DFT results

| Formula | Case | Theory | Remark | Result |
|---|---|---|---|---|
| surface reaction NH2(ads) + O(ads) → NH(ads) + OH(ads) on Ir(100) | - | harmonic transition-state theory on r²SCAN+rVV10//rev-vdW-DF2 | the same calculation in rev-vdW-DF2 missed its lab check on barriers; a lower minimum lies just before the saddle | log10(k_f/s⁻¹) at 200 °C, per site at unit coverages 10.4; log10(k_f/s⁻¹) at 300 °C, per site at unit coverages 10.8; log10(k_f/s⁻¹) at 400 °C, per site at unit coverages 11.0 |
| reaction Ru(Cp)* → Ru* + (Cp)* on Ru(10-15) | - | harmonic transition-state theory on optB88-vdW//rev-vdW-DF2 | the same calculation in rev-vdW-DF2 missed its lab check on barriers; an adsorbate's ring lies on the surface, and has nearly left its metal | log₁₀ of the forward rate constant k_f (s⁻¹) at 200 °C 2.6; log₁₀ of the forward rate constant k_f (s⁻¹) at 300 °C 4.4; log₁₀ of the forward rate constant k_f (s⁻¹) at 400 °C 5.8 |
| surface reaction CH2CHCH(CH2)O_ads → CH2CCH(CH2)O_ads + H_ads on single-crystal Rh(100) | - | harmonic transition-state theory on optB88-vdW//rev-vdW-DF2 | the same calculation in rev-vdW-DF2 missed its lab check on barriers | log₁₀ of the forward rate constant k_f (s⁻¹) at 200 °C 5.3; log₁₀ of the forward rate constant k_f (s⁻¹) at 300 °C 6.7; log₁₀ of the forward rate constant k_f (s⁻¹) at 400 °C 7.7; log10 k_b (s⁻¹ per site, unit coverages) at 300 °C 7.6 |
| loss of one H atom from adsorbed Si2H6 to the Mo(321) surface, leaving SiH3SiH2* and H*, at a chlorine precoverage of 7.2 atoms per nm² | cell cross-section 1.11 nm^2 | harmonic transition-state theory on optB88-vdW//rev-vdW-DF2 | the same calculation in rev-vdW-DF2 missed its lab check on clean surfaces' barriers; the layer rearranges into a higher form than its reference, and a lower one may exist; an adsorbed state may be short-lived; it may split as it lands | log₁₀ of the forward rate constant k_f (s⁻¹) at 200 °C 12.1; log₁₀ of the forward rate constant k_f (s⁻¹) at 300 °C 12.3; log₁₀ of the forward rate constant k_f (s⁻¹) at 400 °C 12.4 |